First-principles data

GaN, sodium dopant on a gallium site, charge +1, 3 unpaired electrons, no free-carrier scattering, 1e20 defects/cm³, averaged over directions
functional: HSE06 (partly with r2SCAN force constants) + T-matrix and Boltzmann transport
remark: the same calculation in r2SCAN missed its lab check on dopants that give free carriers; leaves out scattering by the defect's spin or reorientation; the change in the bonds probably reaches beyond the atoms calculated; from a small supercell, whose images affect the defect strongly
lattice thermal conductivity at room temperature with defect scattering from the mass difference only: 177 W/mK

GaInZnO$_{4}$ (R3m), gadolinium dopant on a zinc site, ordered model, charge +1, no free-carrier scattering, 1e20 defects/cm³, averaged over directions
functional: r2SCAN + T-matrix and Boltzmann transport
remark: this method missed its lab check on dopants that give free carriers; the defect's scattering is probably a little low; the real, disordered material conducts heat much less well
lattice thermal conductivity at room temperature with a boundary scattering length of 20 nm: 4.85 W/mK
lattice thermal conductivity at room temperature with a boundary scattering length of 100 nm: 7.50 W/mK
lattice thermal conductivity at room temperature with a boundary scattering length of 1000 nm: 11.1 W/mK

ZnTe, tin dopant on a tellurium site, charge -2, no free-carrier scattering, 1e20 defects/cm³
functional: PBEsol (partly with r2SCAN force constants) + T-matrix and Boltzmann transport
remark: the same calculation in r2SCAN missed its lab check on dopants that give free carriers; the defect's scattering is probably a little low; the change in the bonds probably reaches beyond the atoms calculated
lattice thermal conductivity κ$_{L}$ at room temperature including only the force-constant perturbation of the defect: 14.8 W/mK

MgO, titanium dopant on a magnesium site, charge +1, 1 unpaired electron, no free-carrier scattering, 1e20 defects/cm³
functional: r2SCAN + T-matrix and Boltzmann transport
remark: this method missed its lab check on dopants that give free carriers; the defect's scattering is probably a little low; leaves out scattering by the defect's spin or reorientation
lattice thermal conductivity at room temperature with a boundary scattering length of 20 nm: 18.0 W/mK
lattice thermal conductivity at room temperature with a boundary scattering length of 100 nm: 29.1 W/mK
lattice thermal conductivity at room temperature with a boundary scattering length of 1000 nm: 39.6 W/mK

diamond cubic Si (Fd-3m), Mn on Si's site, charge +1, 2 unpaired electrons, no free-carrier scattering
functional: HSE06 (partly with r2SCAN force constants) + T-matrix and Boltzmann transport
remark: the same calculation in r2SCAN missed its lab check on dopants that give free carriers; leaves out scattering by the defect's spin or reorientation; rough, as it's largely extrapolated to long waves; from a small supercell, whose images affect the defect strongly
κ$_{L}$ at room temperature with 1 × 10²¹ defects/cm³: 28.0 W/mK

zinc-blende ZnSe (F-43m), Ga on Zn's site, charge +1, no free-carrier scattering, 1e20 defects/cm³
functional: r2SCAN + T-matrix and Boltzmann transport
remark: this method missed its lab check on dopants that give free carriers; the defect's scattering is probably a little low
lattice thermal conductivity κ$_{L}$ at room temperature including only the force-constant perturbation of the defect: 17.0 W/mK

4H-SiC (P63mc), Zn on Si's site, 4H polytype, hexagonal (h) Si site, charge -1, 1 unpaired electron, no free-carrier scattering, 1e20 defects/cm³, averaged over directions
functional: r2SCAN + T-matrix and Boltzmann transport
remark: this method missed its lab check on dopants that give free carriers; the defect's scattering is probably a little low; leaves out scattering by the defect's spin or reorientation; rough, as its electronic state depends on the k-points
lattice thermal conductivity κ$_{L}$ at room temperature including only the force-constant perturbation of the defect: 238 W/mK

ZnO, antimony dopant on a zinc site, charge +2, 1 unpaired electron, no free-carrier scattering, 1e20 defects/cm³, averaged over directions
functional: PBEsol (partly with r2SCAN force constants) + T-matrix and Boltzmann transport
remark: the same calculation in r2SCAN missed its lab check on dopants that give free carriers; leaves out scattering by the defect's spin or reorientation
lattice thermal conductivity at room temperature with defect scattering from the mass difference only: 38.5 W/mK

cassiterite (SnO$_{2}$), lithium interstitial defect, charge +1, no free-carrier scattering, 1e20 defects/cm³, averaged over directions
functional: PBEsol (partly with r2SCAN force constants) + T-matrix and Boltzmann transport
remark: the same calculation in r2SCAN missed its lab check on dopants that give free carriers; the defect's scattering is probably a little low
lattice thermal conductivity at room temperature with a boundary scattering length of 20 nm: 9.79 W/mK
lattice thermal conductivity at room temperature with a boundary scattering length of 100 nm: 17.6 W/mK
lattice thermal conductivity at room temperature with a boundary scattering length of 1000 nm: 26.7 W/mK

GaSb, magnesium interstitial defect, charge +2, no free-carrier scattering, 1e20 defects/cm³
functional: PBEsol (partly with r2SCAN force constants) + T-matrix and Boltzmann transport
remark: the same calculation in r2SCAN missed its lab check on dopants that give free carriers; the defect's scattering is probably a little low; the host's gap nearly or wholly closes in this functional
lattice thermal conductivity at room temperature with defect scattering from force-constant changes only (defect mass neglected): 23.8 W/mK

AlN, magnesium interstitial defect, neutral, averaged over directions
functional: HSE06 (partly with r2SCAN force constants) + T-matrix and Boltzmann transport
remark: the same calculation in r2SCAN missed its lab check
κ$_{lat}$(300 K) at a defect concentration of 1×10¹⁷ cm⁻³: 339 W/mK
300 K lattice thermal conductivity at a defect density of 1E18 cm-3: 327 W/mK
lattice thermal conductivity at room temperature for a defect concentration of 1 × 10¹⁹ cm⁻³: 257 W/mK
300 K lattice thermal conductivity at a defect density of 1E20 cm-3: 123 W/mK
κ$_{L}$ at room temperature with 1 × 10²¹ defects/cm³: 43.6 W/mK

InN, carbon dopant on a nitrogen site, neutral, 1 unpaired electron, averaged over directions
functional: r2SCAN + T-matrix and Boltzmann transport
remark: this method missed its lab check; leaves out scattering by the defect's spin or reorientation; rough, as its electronic state depends on the k-points; sensitive to a small gap between the defect's levels
κ$_{lat}$(300 K) at a defect concentration of 1×10¹⁷ cm⁻³: 118 W/mK
300 K lattice thermal conductivity at a defect density of 1E18 cm-3: 116 W/mK
lattice thermal conductivity at room temperature for a defect concentration of 1 × 10¹⁹ cm⁻³: 102 W/mK
300 K lattice thermal conductivity at a defect density of 1E20 cm-3: 56.4 W/mK
κ$_{L}$ at room temperature with 1 × 10²¹ defects/cm³: 16.6 W/mK